DFT results

Σ = 17 (530) CSL boundary in molybdenum whose large-volume site is occupied by a substitutional oxygen impurity; LDA (CP2K, on a learned potential's structure, mesh ang: 28, transmission mesh ang: 130); specific grain boundary resistance 1.112 fΩ m²
Ga impurity occupying Si site 7 in the amorphous Ti0.50Si0.50 contact film on Si (sample 6, neighbouring atoms: 7 Ti and 3 Si); a tunnelling model on HSE06 + SOC; log10 of the specific contact resistivity in Ω·cm² -8.23
As impurity occupying Si site 13 in the amorphous Ti0.50Si0.50 contact film on Si (sample 6, neighbouring atoms: 6 Ti and 2 Si); r²SCAN (VASP, relaxed); E_seg (bulk → site) -0.72 eV; electron Schottky barrier shift ΔφBn 0.013 eV; dopant-induced volume change ΔV 1.34 Å³
Σ11(332) Rh grain boundary with C segregated to interstitial site 1; PET-MAD (a learned potential); segregation energy per defect -0.21 eV; grain boundary excess volume 0.283 angstrom
Σ17(530) GB in Cu; r2SCAN; grain-boundary energy γGB 0.941 J/m2; grain boundary excess volume 0.313 angstrom; specific grain boundary resistance 0.134 fΩ m²
Sb-doped a-Ti0.50Si0.50/Si contact sample 11 (dopant on Si site 4, layer 2, coordination: 3 Ti + 2 Si); r²SCAN (VASP, relaxed); E_seg (bulk → site) -1.49 eV; electron Schottky barrier shift ΔφBn -0.128 eV; dopant-induced volume change ΔV 7.12 Å³
chemisorbed oxygen on Ru(0001) dosed at 300 K with 3 L of O2; kinetic Monte Carlo on BEEF-vdW (Quantum ESPRESSO, runs: 48); coverage of adsorbed oxygen 0.50 ML
formation of H3Si–CFCl–SiH3 from CFCl and H3Si–SiH3 by insertion; CCSD(T) at the basis limit; barrier to insertion 29.55 kJ mol⁻¹; E(products) − E(reactants) -256.92 kJ mol⁻¹; triplet energy of the inserting species relative to its singlet 154.64 kJ mol⁻¹
O_ads on Au(111) covered with one monolayer of Pd and then dosed with 3 L of O2 at 350 K; the mean of r²SCAN and BEEF-vdW; chemisorption energy of the last oxygen atoms added -1.39 eV; average O adsorption energy -1.35 eV
H hopping along P(for O)-Si⁴⁺-CH2(for O) in amorphous SiO2, model A (around 60: Si-O-Si 133° and 140°); HSE06; formation energy referenced to the atom in crystalline Si -3.06 eV
Sb for Ge in the film (site 1, with 1 Ti and 4 Ge as neighbours) at a contact of amorphous Ti0.33(Si,Ge)0.67 on Si0.5Ge0.5, sample 2; r2SCAN; dopant-induced volume change ΔV 5.04 Å³; energy remaining after the dopant is removed -0.00077 eV; unrecovered volume change after removing the dopant (magnitude) 0.067 Å³
Na hop along Si2+–O–Si4+ (Si(001)/SiO2 interface, model A, crossing 15, θ(Si–O–Si) = 142°); HSE06 (VASP, on relaxed structures, arrangements: 3); formation energy referenced to the atom in crystalline Si -2.75 eV
P-for-Ge substitution on the amorphous side of the Ti0.50(Si,Ge)0.50/Si0.5Ge0.5 junction (sample 4, site 6, local environment: 7 Ti, 1 Ge, 1 Si); r²SCAN (VASP, relaxed, k points: 4); E_seg (bulk → site) -1.31 eV; electron Schottky barrier shift ΔφBn 0.06 eV; dopant-induced volume change ΔV -0.0923 Å³
O_ads on Ru(0001) covered with one monolayer of Pd and then dosed with 1 L of O2 at 700 K; kinetic Monte Carlo on BEEF-vdW (VASP); coverage of adsorbed oxygen 0.00 ML
a Σ11(332) grain boundary in W with B in hole 2 and C in hole 3 and Si for its roomy atom; r²SCAN (CP2K, on a learned potential's structure, mesh ang: 28, transmission mesh ang: 130); specific grain boundary resistance 2.004 fΩ m²
chemisorbed oxygen on Pd(111) dosed at 450 K with 10 L of O2; the mean of r²SCAN and BEEF-vdW; chemisorption energy of the last oxygen atoms added -1.41 eV; average O adsorption energy -1.42 eV